Calculated properties

We ran HISS on a C vacancy near the interface of SiO2 on 4H-SiC(11-20) (3.8 Å into the 4H-SiC from interface 2, at a site bonded to 4 Si, Fermi level at the VBM of 4H-SiC, against graphite) (remark: one site in one model; a nearby site is lower; a lower state of another sort isn't counted; not checked against measurements) and found that its E_f (q = +1) is 3.29 eV. We ran PBEsol ΔSCF on r2SCAN+rVV10 geometries on an S atom (bonded to 2 H, and to Ga of the surface; donating an H bond to O) of intact adsorbed H2S on bare a-InGaZnO4 (adsorption density 0.86 nm⁻²) (remark: its lab check passed, but had no case like this; one small patch, and a learned potential made the glass; at best metastable, as a reacted form is lower) and found that its S 2p3/2 core ionization energy (relative to the vacuum level of the surface with no adsorbate, calibrated using one experimental peak) is 169.47 eV. We ran r2SCAN+rVV10 on a C atom (bonded to 3 H and N; one of 6 alike) of gaseous tris(dimethylamino)phosphine (P(NMe2)3) (isolated molecule) and found that its d_min(C–H) is 1.09 Å, its longest C–H bond length is 1.10 Å and its d(C–N) is 1.45 Å. When adsorbed atomic H on the (0001) surface of Ru (P63/mmc) (unreconstructed, with the A step (close-packed, with a square microfacet), on the vicinal (01-19) surface with terraces 10.5 Å wide on average, between A and B steps in turn, one H per 8.1 Å of step, with H at the step, bonded to 2 Ru of the step's edge) is calculated with PBEsol (remark: converged only to about 0.04 eV), the change in work function (Φ − Φ_clean) is 0.06 eV. We ran RPBE//rev-vdW-DF2 on Mo(NH3)I* → Mo(NH3)* + I* on the Mo/N-terminated β-Mo2N(001) surface (remark: this method puts whole depositions too far uphill) and found that its reaction energy at infinite separation of the adsorbed species is -0.04 eV. When a gain peak (mostly the rock of CH3 bonded to N; the lower in wavenumber of 2 such) in the infrared difference spectrum (after less before, reacting groups only, field normal to the surface, 20 cm-1 line width) of the step N-H* + SiMe2(NMe2)2 → N-SiMe(NMe2)2* + CH4 on β-Si3N4(0001) with surface densities of 6.0 nm⁻² for NH2 and 6.0 nm⁻² for NH (1.5 nm² per periodic cell) is calculated with r2SCAN+rVV10 (remark: such values missed their lab check in r2SCAN+rVV10; the product may have lower forms), the harmonic frequency ω is 1090 cm^-1. We ran r2SCAN ΔSCF on r2SCAN+rVV10 geometries on a C atom (in C3H6O; bonded to O and 2 C, and to O of the surface) of reacted acetone (inserted into a surface Si-O bond) on OH-terminated amorphous SiO2 (4.1 OH nm⁻²) (adsorption density 0.69 nm⁻²) (remark: its lab check passed, but had no case like this; one small patch, and a learned potential made the glass; the surface is metastable, as it has a lower form; other products may be lower) and found that its C 1s core ionization energy (relative to the vacuum level of the surface with no adsorbate, calibrated using one experimental peak) is 294.38 eV. When a free-standing (210) film of 5 cation layers cut from brookite (Pbca) TiO2 (indexed on a 9.2 × 5.4 × 5.1 Å cell, bare) is calculated with r2SCAN+rVV10 (remark: this method missed its lab check), the deviation of the cation interplanar spacing d_1,2 from its bulk value (planes indexed from the surface, averaged over the two film surfaces) is -0.2 % and the deviation of the cation interplanar spacing d_2,3 from its bulk value (planes indexed from the surface, averaged over the two film surfaces) is -0.7 %. When CH2N(a) → HCN(a) + H(a) on the Mo(321) facet is calculated with harmonic transition-state theory on RPBE//rev-vdW-DF2, the log10 of the forward rate coefficient in s⁻¹ at 200 °C is 7.2, the log10 of the forward rate coefficient in s⁻¹ at 300 °C is 8.3, the log10 of the forward rate coefficient in s⁻¹ at 400 °C is 9.1 and the log10 of the site-normalized backward rate constant in s⁻¹ at unit coverages, 300 °C is 2.4. We ran ωB97M-V//ωB97X-D3(BJ) on the gas-phase dissociation Al(nBu)Cl2 → AlCl2 + nBu (remark: not checked against measurements) and found that its bond dissociation energy at 0 K is 3.53 eV. When an O atom (bonded to 1 In, 1 Ga and 1 Zn; to 1 In and 2 Ga without the defect; 1.88 Å from the defect) at an O vacancy (charge +2; the missing O was bonded to 2 In, 1 Ga and 1 Zn; nearest metals Ga at 2.0 Å, In at 2.1 Å, In at 2.5 Å, Zn at 2.6 Å and Zn at 3.2 Å) in amorphous 4:2:3 indium-gallium-zinc oxide is calculated with HSE06 on r2SCAN geometries (remark: such values missed their lab check; a learned potential made the glass; the sign means little, as η is near 1), the C_Q (e²qQ/h) of ¹⁷O is 4.23 MHz. We ran r2SCAN-D4//ωB97X-D3(BJ) on the gas-phase EI fragmentation TaCl4Br + e⁻ → [TaCl3Br]⁺ + Cl + 2e⁻ (remark: not checked against measurements) and found that its thermodynamic energy threshold E_thr at 0 K is 10.70 eV. We ran r2SCAN-D4//ωB97X-D3(BJ) on the vapor-phase elimination of atomic F from C2F5COF to give CF2CF2CFO (parent molecule: pentafluoropropionyl fluoride) (remark: not checked against measurements) and found that its bond dissociation energy at 0 K is 5.14 eV. When (tert-butyl)phosphine adsorbed on (110) face of silicon in which every outermost atom carries one hydrogen atom (1.25 nm² slab cell, gas phase at 10 Pa) is calculated with transition-state theory on optB88-vdW//r2SCAN+rVV10 (remark: not checked against measurements), the log10 of the equilibrium fractional coverage by the intact molecule at 250 °C, ignoring reactions is -8.5. We ran r2SCAN+rVV10 on the reaction Hf-O + H2O → Hf-OH + H-O of one molecule with one Hf-O bond in Hf2Si2O5N2 with an amorphous structure (at one 1.96 Å bond picked for a low product, with the attacked Hf bonded to 6 O, and the leaving O to 2 Hf at an angle of 147° to the bond, in the product) (remark: a learned potential made the glass; other bonds change too; the attacked bond doesn't fully break) and found that its atoms-in-molecules (AIM) charge on the Hf undergoing attack is 2.70 e, its Bader charge on the leaving O atom is -1.32 e, its AIM charge on the oxygen atom from the reactant molecule is -1.34 e and its AIM charge on the hydrogen atom being transferred is 0.65 e. We ran PBE0-D3(BJ)//ωB97X-D3(BJ) on the reaction LaCl2(g) + e⁻ → LaCl⁺(g) + Cl⁻(g) + e⁻ (remark: not checked against measurements) and found that its thermodynamic energy threshold E_thr at 0 K is 7.34 eV. When gaseous Ru(CO)3 is calculated with ωB97M-V//ωB97X-D3(BJ), the singlet–triplet gap (ET − ES) is 24.8 kJ/mol. When a 180° domain wall on the (010) plane of Pca2_1 ZrO2 (tetragonal distortion pattern preserved, polar layers aligned, strain perpendicular to the polar axis of +3% along a and 0% along b) is calculated with HSE06 on r2SCAN+rVV10 geometries (remark: not checked against measurements), the calculated energy gap (of a single domain, on the supercell's k-mesh) is 5.49 eV, the calculated energy gap (with the walls, on the supercell's k-mesh) is 5.38 eV, the valence band maximum relative to that of a single domain is 0.16 eV and the conduction-band edge shift relative to a single domain is 0.04 eV. We ran r2SCAN on interstitial F at the Σ7 (321)[-111] symmetric tilt grain boundary in CsCl-type RuAl (preferred interstitial site, areal solute density 1/1.00 nm⁻²) (remark: not checked against measurements) and found that its energy of the segregated solute minus that of the solute at an interstitial site in bulk RuAl is -2.19 eV. We ran ωB97M-V//PBE0-D3(BJ) on the gas-phase reaction CH2CCHCCH → CHCCHCCH + H (remark: not checked against measurements) and found that its molar enthalpy of reaction at 298 K is 359.2 kJ/mol. When the gas-phase dissociative ionization e⁻ + MoO2(OH) → MoO(OH)⁺ + O + 2 e⁻ is calculated with B2GP-PLYP-D3(BJ)//ωB97X-D3(BJ) (remark: not checked against measurements), the thermodynamic energy threshold E_thr at 0 K is 14.38 eV. We ran HSE06 on N on O's site in alpha-quartz GeO2 (P3121) (charge 0, spin 1/2, about C1 symmetry, nucleus: O with 2 Ge at 1.74 Å, 2.85 Å from the atom with the most spin) and found that its principal component of A(¹⁷O) with the smallest absolute value is -1.96 MHz, its ¹⁷O principal hyperfine coupling constant (middle by magnitude) is -2.27 MHz, its ¹⁷O HFC principal value Aii (greatest in magnitude) is -5.09 MHz and its core spin-polarisation contribution to A_iso(¹⁷O) is 0.27 MHz. We ran transition-state theory on r2SCAN+rVV10 on the reaction O-H* + HfCp(OMe)3 → O-Hf(C5H5)(OMe)2* + MeOH (HfCp(OMe)3 = (cyclopentadienyl)trimethoxohafnium) on Cu2O(100) surface bearing 5.6 bridging OH groups per nm², representing the native oxide of copper (1.43 nm² slab cell, gas phase at 10 Pa) (remark: this method missed its lab check on sticking probabilities) and found that its activation energy for reaction out of the adsorbed state from the Arrhenius equation at 250 °C is 0.15 eV, its log10 of the pre-exponential factor for the reaction from the adsorbed state in s⁻¹ at 250 °C is 13.4, its base-10 logarithm of the unimolecular rate constant from the adsorbed state in s⁻¹ at 250 °C is 11.9, its log10 kr (reverse reaction, kr in s⁻¹) at 250 °C is 9.5 and its lg of the reactive collision probability at the surface at 250 °C is 0.0. We ran HSE06 on r2SCAN geometries on an O atom (bonded to 3 In and 1 Zn; 3.26 Å from the defect) at an O vacancy holding one H (charge +1; as H on metal; the missing O was bonded to 3 In; nearest metals In at 2.0 Å, In at 2.1 Å, In at 2.8 Å, In at 3.3 Å and In at 3.7 Å) in amorphous In-Zn mixed oxide with a molar In-to-Zn ratio of 2:1 (remark: such values missed their lab check; a learned potential made the glass; the sign means little, as η is near 1) and found that its C_Q (e²qQ/h) of ¹⁷O is 3.15 MHz.